rev-vdW-DF2 predicts that the reaction Ru(C2H5)Cp(CO)2* → Ru(C2H5)Cp(CO)* + CO* on Ru(0001) precovered with 5.0 O per nm² (cell cross-section 1.59 nm^2) (remark: this method missed its lab check on clean surfaces' barriers) has an intrinsic activation energy of the surface step, from the adsorbed reactant of 0.07 eV, a transition-state level on the energy profile, with the gas-phase reactant as zero of -2.18 eV and an ETS(covered) − ETS(clean), both relative to the gas phase of 0.50 eV.